- gallium nitride, arsenic at an interstitial site (As_i), net charge +3 e: HSE interatomic distance r(As–N) to the 4th closest N atom 2.57 Å, As–N stretching force constant for the 4th nearest N atom 0.2 eV/Å²
- Ge dangling bond back-bonded to two Ge and one O near the SiO2/Ge(001) interface, z = 0.6 Å into Ge, with z = 0 at interface 1: HSE (remark: one site in one model; this method failed its lab check on Si and SiC) effective electron correlation energy, U_eff, of the defect in charge state 0 -0.11 eV
- indium gallium oxide (amorphous, 1 In per 5 Ga), Ga atom (with a share of the trapped electrons; neighbours O at 1.91, 1.91 and 1.94 Å; nearest metal Ga at 2.49 Å; 2.48 Å from the defect) at an O vacancy holding one H (charge -1; as H on metal; the missing O was bonded to 3 Ga; nearest metals Ga at 1.6 Å, Ga at 1.8 Å, Ga at 2.5 Å, Ga at 3.4 Å and Ga at 3.6 Å): LAK on r²SCAN geometries (remark: such values missed their lab check; a learned potential made the glass; metals trap two of the electrons, and in HSE06 such forms are almost never as stable as charge +1) gallium-71 quadrupolar coupling C_Q -23.4 MHz, EFG asymmetry parameter η 0.70
- indium gallium oxide (amorphous, 1 In per 1 Ga), Ga atom (bonded to 4 O; to 5 O without the defect; 2.41 Å from the defect) at an O vacancy (charge +2; the missing O was bonded to 3 In and 1 Ga; nearest metals In at 2.3 Å, Ga at 2.4 Å, In at 2.6 Å, In at 2.8 Å and In at 3.8 Å): r²SCAN (remark: such values missed their lab check; a learned potential made the glass) gallium-71 quadrupolar coupling C_Q 24.0 MHz, EFG asymmetry parameter η 0.81